W2C in P-31m, Cd migration by the vacancy mechanism, on W's site, paired with a vacancy of W, rich limits set by the pure elements or spontaneous vacancies, ignoring other compounds by PBEsol on r²SCAN geometries (remark: the same calculation in r2SCAN missed its lab check; diffusion in real samples may be far faster) → activation energy of diffusion with equilibrium vacancies, W-rich 4.90 eV, activation energy of diffusion with equilibrium vacancies, C-rich 4.80 eV
theta-aluminium oxide in C2/m, no. 12, substitutional nitrogen impurity at the oxygen site neighboring a substitutional nitrogen impurity at the oxygen site, charge +1, spin 1/2, on the O site with 3 Al at a mean 1.79 Å and the O site with 3 Al at a mean 1.79 Å, about C2h symmetry, nucleus: O with 3 Al at 1.73 to 1.91 Å, 3.22 Å from the atom with the most spin, mean of 4 alike by HSE (remark: this charge is never the stable one) → ¹⁷O A-tensor eigenvalue of smallest magnitude 0.31 MHz, intermediate-magnitude principal value of the ¹⁷O hyperfine tensor 0.36 MHz, ¹⁷O principal hyperfine coupling constant (largest in magnitude) -1.52 MHz, core contribution to the ¹⁷O Fermi contact term 0.35 MHz
Cl loss from TiCl$_{4}$* to form TiCl$_{3}$* and Cl* on the Si-terminated (111) facet of C54-type TiSi$_{2}$ already bearing 17.6 H adatoms per nm², 1.36 nm² cell by harmonic transition-state theory on RPBE//rev-vdW-DF2 (remark: the surface itself rearranges; the layer has a lower arrangement that the search missed; the barrier may be too high, as the path starts above the reactants' lowest state; the search may have missed a lower arrangement of the layer; may include a further rebuilding of the surface; may be too fast, as any rise to the separated fragments isn't counted; the reactant is unbound in this method, so this means little) → log10 of the forward rate constant in s⁻¹ at 200 °C 1.8, log10 of the forward rate constant in s⁻¹ at 300 °C 3.6, log10 of the forward rate constant in s⁻¹ at 400 °C 4.9
V_O–S complex near the a-Al$_{2}$O$_{3}$/a-InGa$_{3}$Zn$_{2}$O$_{8}$ interface, 0.3 Å into the amorphous InGa3Zn2O8 from interface 1 by HSE (remark: one site in one model; includes a wider rearrangement of the stack; a lower structure may be missing; its depth differs with its charge; not checked against measurements) → binding energy of S relative to a free S atom (positive if bound), charge state +2 before and after binding 1.18 eV
bare monoclinic ZrO2(001), etch step *ZrF3 + HF(g) → *ZrF3-F + H (on 1 F) (HF splitting its H-F bond; once the site has reacted with 3 HF), 1.07 nm² cell by r²SCAN+rVV10 (remark: the surface is metastable, as it has a lower form) → zero-point energy term ΔZPE in the reaction barrier from the adsorbed state -0.02 eV, zero-point energy difference, transition state minus isolated reactants 0.06 eV, ΔZPE_ads (before reaction) 0.08 eV
Ba- and W-codoped o-ZrO$_{2}$ (Pca2₁), Ba at 3.12% and W at 3.12% of the cation sublattice, stress-free, one quasi-random Zr30BaWO64 cell, uniform polarization reversal through the tetragonal structure by r²SCAN+rVV10 (remark: not checked against measurements) → polarisation switching barrier 29.6 meV per formula unit, energy of the switched state relative to the initial state, with the dopant sites unchanged -11.8 meV per formula unit, ferroelectric polarization P$_{s}$ along c, half of the total reversal 2P_s 52.1 μC cm⁻²
amorphous In-Ga-Zn-O (In:Ga:Zn = 5:1:6), O atom (neighbours Zn at 2.01 Å (which has 5 O), In at 2.13 Å (5 O), In at 2.15 Å (6 O), In at 2.55 Å (5 O)), defect-free, quenched sample 6, 1 eV broadening, energy scale calibrated to ZnO's measured peak by r²SCAN with half a core hole (remark: such values missed their lab check; a learned potential made the glass) → O K-edge XANES onset energy at σ = 0.25 Mb 531.45 eV, centroid energy of the O K-edge absorption spectrum between 528 and 548 eV 538.16 eV, O K-edge XAS peak position (1st of 3 peaks) 533.5 eV, absorption peak position E$_{peak}$ at the O K edge (peak 2 of 3) 537.0 eV, energy of the 3rd of 3 peaks in the O K-edge XAS spectrum 539.4 eV
Cu GB diffusion, Σ5 (001) twist boundary in fcc Ir by GGA-PBEsol (remark: the same calculation in r2SCAN missed its lab check) → energy of the segregated solute minus that at its most stable site in bulk Ir -0.29 eV
amorphous Ga-Zn-O with Ga:Zn = 5:1, Ga atom (bonded to 4 O at 1.81 to 1.86 Å) (the 3rd highest in coupling of 3 such), defect-free, quenched sample 8 by r²SCAN with semicore states (remark: such values missed their lab check; a learned potential made the glass) → C_Q (e²qQ/h) of ⁷¹Ga -10.5 MHz
dissociation of MoCl$_{5}$* into MoCl$_{4}$* and Cl* on the Si-terminated (112) surface of tetragonal MoSi$_{2}$ precovered with 4.8 Cl atoms/nm², 1.24 nm² cell by r²SCAN+rVV10//rev-vdW-DF2 (remark: the same calculation in rev-vdW-DF2 missed its lab check on clean surfaces' barriers; the surface itself rearranges; the layer rearranges into a higher form than its reference, and a lower one may exist) → E$_{TS}$ relative to the gas-phase reactant -1.02 eV, transition-state energy relative to that on the clean surface, both referenced to the gas phase 2.77 eV
GeSe glass, one H2 molecule, at one cell's bottleneck, in a ring of 9 Ge and 4 Se atoms, centred 1.87 Å from the nearest atom of the undisturbed glass, closest contact H to Se 2.27 Å by PBE0-D3(BJ) on r²SCAN+rVV10 geometries (remark: not checked against measurements; a learned potential made the glass) → percolation barrier for permeation through the glass, measured from the free gas 0.65 eV, diffusion barrier (highest point on the lowest-barrier path through the glass, relative to the lowest-energy site) 0.68 eV
SiH2CH3 adsorbed on Si-terminated IrSi(011) (axes b < a < c) precovered with 2.5 CH2CHCH2 per nm², 1.57 nm² cell by RPBE//rev-vdW-DF2 (remark: the same calculation in rev-vdW-DF2 missed its lab check on clean surfaces) → formation energy E$_{f}$ with respect to gaseous CH$_{4}$, SiH$_{4}$ and H$_{2}$ -0.22 eV, ΔE$_{ads}$ relative to the clean surface (positive = weaker adsorption) 0.35 eV
amorphous In-Ga-O with In:Ga = 1:1, In atom (with a share of the trapped electrons; neighbours O at 2.07, 2.18, 2.28 and 2.38 Å; nearest metal Ga at 2.72 Å; 1.48 Å from the defect) at an O vacancy holding one H (charge -1; as H on metal; the missing O was bonded to 1 In and 3 Ga; nearest metals In at 1.5 Å, Ga at 1.7 Å, Ga at 2.1 Å, Ga at 2.7 Å and Ga at 3.0 Å) by r²SCAN (remark: a learned potential made the glass; metals trap two of the electrons, and in HSE06 such forms are almost never as stable as charge +1; includes a lasting rearrangement of the glass) → n$_{s}$(defect) − n$_{s}$(no defect) within the same atom's sphere 0.19
beta-Ga2O3 in C2/m, F on O's site next to Li on Ga's site, charge +1, spin 1, on the Ga site with 4 O at a mean 1.84 Å and the O site with 3 Ga at a mean 1.91 Å, about Cs symmetry, nucleus: F with 1 Li at 1.88 Å and 2 Ga at 2.04 Å, part of the defect, 3.02 Å from the atom with the most spin by HSE (remark: in a test radical the isotropic part was over 25% off the all-electron value) → smallest-magnitude principal value of the ¹⁹F hyperfine tensor -2.75 MHz, principal fluorine-19 hyperfine coupling of intermediate magnitude -5.57 MHz, ¹⁹F hyperfine A-tensor eigenvalue with the largest absolute value 6.29 MHz, core spin-polarization component of the ¹⁹F isotropic HFCC -1.77 MHz
neutral aqueous hydrolysis of Sn(OH)F$_{2}$–OSn(OH)$_{3}$ (a cluster mimicking SnO$_{2}$) at the Sn–O bond, 3 further explicit waters, in pure water, hydrolysis by PBE0-D3(BJ)/SMD//B3LYP-D4 (remark: this method missed its lab check; includes the metal's uptake of water; the metal may hold too few waters; forms with a further bridge, which can be much lower, were left out) → Gibbs energy change ΔG for forming the prereaction complex from the separated reactants at 25 °C -125.3 kJ mol⁻¹, Gibbs free energy of activation for Sn–O bond cleavage at 25 °C relative to the separated reactants -77.0 kJ mol⁻¹, product-complex free energy at 25 °C, referenced to the free reactants -102.0 kJ mol⁻¹
Y/W co-substituted rutile TiO$_{2}$ (2 Y and 1 W per 16 f.u., each replacing one Ti), lowest arrangement found, stress-free, space group P1 by GGA-PBEsol (remark: not checked against measurements; the rutile cell can't hold a distortion that may lower it) → frequency of the lowest optical mode at Γ in the 48-atom cell without LO-TO splitting 40 cm^-1, ω$_{max}$(Γ) (optical modes, 48-atom cell, no LO-TO splitting) 856 cm^-1
argutite (germanium oxide), substitutional technetium impurity at the germanium site, charge +2, spin 1/2, about D2h symmetry, nucleus: Ge with 6 O at 1.84 to 1.92 Å, 2.96 Å from the atom with the most spin, mean of 2 alike by DD-PBE0 on HSE06 geometries (remark: the isotropic part lacks core polarization) → a$_{iso}$(⁷³Ge) -31.9 MHz, ⁷³Ge axial hyperfine parameter b (defined by A∥ = a + 2b) -1.30 MHz
zinc-blende gallium monoarsenide in F$\bar{4}$3m, no. 216, substitutional tin impurity at the gallium site neighboring a vacancy on the arsenic sublattice, charge 0, atom: As with 3 Ga at 2.43 to 2.45 Å and 1 Sn at 2.68 Å, 2.7 Å from the defect by HSE06 ΔSCF on r²SCAN geometries (remark: such values missed their lab check; one k-point can split like atoms by about 0.3 eV) → E$_{B}$(As 3d) − E$_{B}$(As 3d, perfect crystal) -0.18 eV
a shorted capacitor of polar (Pca21) ZrO2 (111) between Ru(0001) electrodes, 6 cation planes thick, hcp Ru strained to fit the film, abrupt single-domain model, polarization counted from cubic fluorite, with 1 O added for each outermost cation at its top interface, polarized away from the top interface by PBEsol with a finer k-mesh on r²SCAN+rVV10 geometries (remark: the same calculation in HSE06 missed its lab check) → electron Schottky barrier height with polarization pointing away from the interface 2.09 eV, φ$_{Bn}$ at the interface where P points from the film into the electrode 1.66 eV, hole injection barrier at the electrode from which the polarization points away 1.73 eV, φ$_{Bp}$ at the interface where P points from the film into the electrode 2.16 eV
pristine (111) facet of Au, ordered monolayer of the carboxylic acid C11H5F17O2 (R-COOH → RCOO* + ½ H2, R = 1H,1H,2H,2H-perfluorodecyl), 2.75 molecules per nm², 1 per cell by rev-vdW-DF2 (remark: this kind of calculation missed its lab check; without the herringbone reconstruction) → d$_{SAM}$ (top uncoated-surface atom to top adsorbate atom, excl. H) 12.4 Å
the aqueous cleavage of the Sn-O bond of Sn(OH)3-OZn(OH)(H2O)2 (a cluster model of an oxide of In, Ga, Zn or Sn, such as IGZO or ITO) by HF with H3O⁺, 3 further explicit waters, etchant at 1 mol/L, its parts already together, a path on which the metal first binds the new group by ωB97M-V/SMD//B3LYP-D4 (remark: this method missed its lab check; includes the metal's uptake of water; the metal may hold too few waters; forms with a further bridge, which can be much lower, were left out) → electronic energy of the pre-reaction complex with respect to the separated reactants -239.9 kJ mol⁻¹
gas-phase dissociative electron attachment e⁻ + Ti(OMe)3(OSiMe3) → Ti(OMe)3⁻ + OSiMe3 by PBE0-D3(BJ)//ωB97X-D3(BJ) (remark: not checked against measurements) → thermodynamic threshold energy at 0 K 4.76 eV
additional Ar atom in a-TiN, in one cell, at the highest saddle of the easiest endless path, with nearby atoms N 2.36, N 2.37, Ti 2.37, Ti 2.39, Ti 2.48, N 2.55, N 2.60, Ti 2.72 Å away by r²SCAN (remark: a learned potential made the glass) → AIM charge of Ar -0.17 e, approximate partial volume of Ar 22.1 Å3, max. displacement u$_{max}$ of the host atoms (reached by Ti) 1.23 Å
rutile GeO2 (P42/mnm) with Nb on 6.25% of the Ge sites (2.2×10²¹ cm⁻³), periodic array of neutral dopants, at the undoped r2SCAN lattice, no spin-orbit coupling by r²SCAN (remark: not checked against measurements) → mean energy of the minority-spin Nb d level in the conduction band relative to the VBM 4.49 eV, E − E$_{V}$ at the bottom of the minority-spin Nb d conduction-band level 4.14 eV, top of the minority-spin-channel Nb d band inside the conduction band, referenced to the VBM 4.84 eV, minority-spin Nb d-level occupancy in the CB 0.0 %, Nb site projection of the spin-minority Nb d-derived conduction-band state 67 %
α-cristobalite SiO$_{2}$(101) surface with a single-silanol density of 4.9 nm⁻², reaction O-Cr(acac)2* + H2O → O-Cr(OH)(acac)* + Hacac (co-reactant's ligand exchange; following O-H* + Cr(acac)3 → O-Cr(acac)2* + Hacac; the grafted Cr is bonded to one O and one OH of the surface), 1.63 nm² cell by RPBE//r²SCAN+rVV10 (remark: r2SCAN+rVV10 missed its lab check on barriers; a lower path may exist; the saddle may be that of another motion) → energy barrier measured from the adsorbed state 1.10 eV, transition state energy with respect to the isolated reactants 0.72 eV, energy barrier of the reverse surface reaction, from adsorbed products 0.06 eV
RuTi in Pm$\bar{3}$m, no. 221, Cl trapped at a vacancy of Ru by PBEsol on rescaled r²SCAN geometries (remark: not checked against measurements) → log10 of the vacancy concentration per host atom required to trap 50% of the Cl at 100 °C -63.5, log10 of the vacancy concentration per host atom required to trap 50% of the Cl at 400 °C -35.6, log10 of the vacancy concentration per host atom required to trap 50% of the Cl at 800 °C -22.7
bixbyite indium sesquioxide in Ia$\bar{3}$, no. 206, substitutional molybdenum impurity at the indium site neighboring an oxygen self-interstitial, charge +1, on the In site with 6 O at 2.13 to 2.23 Å, atom: O with 1 Mo at 1.80 Å, 2 In at 2.22 to 2.35 Å and 1 O at 2.32 Å, part of the defect by r²SCAN ΔSCF (remark: such values missed their lab check) → E$_{B}$(O 1s) − E$_{B}$(O 1s, perfect crystal) 0.51 eV, O 1s BE shift due to initial-state effects, relative to the perfect lattice 0.89 eV, final-state contribution to the O 1s core-level shift relative to the perfect crystal -0.38 eV
Zn$_{4}$SeS$_{3}$ in P$\bar{4}$3m, no. 215, substitutional zirconium impurity at the zinc site, an ordered alloy by DD-RSH-CAM → ZPL position for hole capture by a center of charge +1 1.93 eV, Franck-Condon shift d$_{FC}$ for capture of a hole by a center of charge +1 0.41 eV, mean phonon energy E$_{ph}$ for capture of a hole by the +1 charge state 35 meV, lower-bound estimate of the Huang–Rhys parameter S for hole trapping in charge state +1 11.6, classical barrier for nonradiative hole capture in charge state +1 1.42 eV, vertical emission energy for radiative hole capture by the +1 state 1.53 eV
amorphous In-Ga-Zn-O (In:Ga:Zn = 2:1:3), O atom (bonded to 2 Ga and 1 Zn at 1.86 to 1.95 Å), defect-free, quenched sample 7 by r²SCAN with semicore states (remark: such values missed their lab check; a learned potential made the glass) → ¹⁷O QCC (C_Q) 3.66 MHz
first transition state in the aqueous cleavage of the Si-Si bond of Si(SiH3)2F-SiH3 (a cluster model of silicon) by water (helped by NH3), 3 further explicit waters, etchant at 1 mol/L, associative path; at this point: Si-O forms and H transfer by B3LYP-D4/C-PCM → length of the Si–Si bond to the leaving group 2.351 Å, magnitude of the imaginary vibrational frequency 739 cm^-1, internuclear distance of the nascent Si–O bond 2.011 Å, angle between the incoming and leaving groups at the reaction center 91 degrees
the aqueous equilibrium [Ni(H2PO4)2(H2O)4] + H2PO4⁻ ⇌ [Ni(H2PO4)3(H2O)3]⁻ + H2O, ligand, in any protonation state: phosphate by r²SCAN-D4/SMD//B3LYP-D4 with no outer waters (remark: the same calculation in ωB97M-V/SMD missed its lab check; the method's mean absolute error on like measurements is 10.1 log units) → log10 of the association constant at 25 °C 3.8
acac* → CH$_{3}$C(O)CC(CH$_{3}$)O* + H* step on the Co/Si-terminated (110) facet of CoSi$_{2}$, acac: acetylacetonate by r²SCAN+rVV10//rev-vdW-DF2 (remark: the same calculation in rev-vdW-DF2 missed its lab check) → forward activation barrier from the adsorbed reactant 0.70 eV